Computed values

compound & space group & system & method & ¹³C hyperfine tensor eigenvalue with the smallest absolute value [MHz] & intermediate-magnitude principal value of the ¹³C hyperfine tensor [MHz] & ¹³C hyperfine principal value A$_{zz}$ (largest in magnitude) [MHz] & core polarisation term of the ¹³C isotropic HFCC [MHz] \\
\hline
4H-SiC & - & interstitial H atom next to vanadium substituting for Si, 4H polytype, charge +1, spin 1/2, on the quasi-cubic site of Si, about C1 symmetry, nucleus: C with 3 Si at 1.87 to 1.88 Å and 1 V at 1.92 Å, 1.92 Å from the atom with the most spin & HSE06 & -9.96 & -16.0 & -17.5 & 2.29 \\
C & Fd-3m & Mg on C's site next to a vacancy of C, charge -3, spin 1/2, about Ci symmetry, nucleus: C with 4 C at 1.53 to 1.55 Å, 2.42 Å from the atom with the most spin, mean of 2 alike & HSE06 & 8.44 & 8.56 & 14.2 & -1.85 \\